Crystal	Space group	Case	Theory	Result
Cd3S2Se	Immm, orthorhombic	at 0.5 GPa	hybrid DFT (HSE06)	mean atomic volume 21.0 Å^3/atom
PtNi2Si	I4/mcm, tetragonal	-	r2SCAN-L	DOS near E_F (about ±0.4 eV) 0.549 states/eV per atom